First-principles data

compound & space group & method & calculated bandgap energy [eV] \\
\hline
BaLaFe2O6 & Fm-3m & HSEsol & 0.00 \\